Calculated properties

Crystal & Space group & Case & Theory & Elastic strain energy [meV atom⁻¹] & Longitudinal stress in uniaxial tension (+) or compression (−) [GPa] \\
\hline
AlIn5As6 & Cm & +1% uniaxial strain along [010] & PBEsol & 0.481 & 0.701 \\